Computed values

C14H8N4S2 (No. 14) was studied in HSE, where its computed min. direct gap equals 2.31 eV and its computed fundamental gap including spin–orbit effects equals 2.30 eV.

Within r²SCAN+rVV10, K3AlSe3 (potassium aluminum selenide) (No. 14) is found to have a computed min. direct gap of 3.23 eV.

Within HSE, Rb2BaOs2O7 (I4/mmm) is found to have a computed min. direct gap of 2.27 eV.

copper(II) hexafluorotitanate (No. 2) was studied in r²SCAN+U, where its computed min. direct gap equals 2.91 eV.